Simulation summary

CaAs<sub>3</sub> (C2/m) / DFT-PBEsol / θ<sub>D</sub>^el 273.6 K
Ga<sub>5</sub>P<sub>2</sub>As<sub>2</sub>Sb (R3m), at 6 GPa / LAK / theoretical band gap E<sub>g</sub> 0.66 eV
Ag3TaSSe3 (R3m), -2.25% biaxial strain in the (0001) plane, other dimensions held / HSE06+BSE / exciton binding energy (lowest direct state) 0.551 eV
CuAl3P2S2 (P-4m2) / DFT-PBEsol / volume per atom 19.2 Å3/atom
Li<sub>2</sub>RhSb (F-43m) / rev-vdW-DF2 / E<sub>form</sub> -0.35 eV per atom
FeTaO4 (F222) / vdW-DF-cx / max. atomic spin moment m<sub>s</sub> 3.748 μ_B; vs measured: FeTaO4 (P42/mnm): ordered moment 2.96 μB (for Fe, 77 K)
SnPtS<sub>2</sub>Se<sub>2</sub> (C2) / DFT (r2SCAN) / theoretical band gap E<sub>g</sub> 0.00 eV
Sn<sub>3</sub>NO<sub>4</sub>F<sub>3</sub> (R3), at 10 GPa / hybrid DFT (HSE06) / volume per atom 13.5 Å3/atom
TlSbF<sub>6</sub> (R-3m), +4.5% shear strain between [1-100] and [11-20] / DFT (r2SCAN) / mean nearest-neighbour distance 2.016 Å
MgZrPdCu (F-43m) / PET-OMat-S (machine-learned potential) / B<sub>0</sub> 109 GPa
Sr<sub>2</sub>Au<sub>3</sub>Ge (R-3m), +0.75% biaxial strain in the (0001) plane / HISS / theoretical band gap E<sub>g</sub> 0.00 eV
Sn<sub>3</sub>Ge<sub>3</sub>Si<sub>2</sub> (P3m1) / DFT-PBEsol / C<sub>33</sub> 130.3 GPa / C<sub>44</sub> 30.05 GPa / Poisson's ratio (Hill) 0.257 / empirically predicted hardness H<sub>V</sub> 5.239 GPa / longitudinal wave velocity of the polycrystalline aggregate 4.611 km/s / v<sub>t</sub> (polycrystal) 2.638 km/s